## Rb₂HgSeBr₆ (#139)
r²SCAN+rVV10 results
hole eff. mass (ab plane): 4.9 mₑ
mh* along c: 0.28 mₑ

## Ba₃CoN₂F (#123)
r²SCAN results
5d-projected local density of states at the Fermi level per eV per barium atom: 0.24
3d-projected local density of states at the Fermi level per eV per cobalt atom: 1.33
2p-projected local density of states at the Fermi level per eV per nitrogen atom: 0.044
2p-projected local density of states at the Fermi level per eV per fluorine atom: 0.005

## ScZr₂Au₃ (#65)
r²SCAN results
rigidity modulus: 31.5 GPa
Young's modulus (Y): 87.4 GPa
Poisson's ratio σ: 0.39
density: 11.4 g/cm^3
bulk modulus: 130 GPa
universal anisotropic index: 0.22

## C₉H₁₈S₂Te (#4)
r²SCAN+rVV10 shifted to the HSE06 gap results
n(0): 1.81
electronic contribution to the dielectric constant: 3.28
index of refraction at 589 nm: 1.85
long-wavelength birefringence: 0.057
birefringence (λ = 589 nm): 0.064
Vd: 29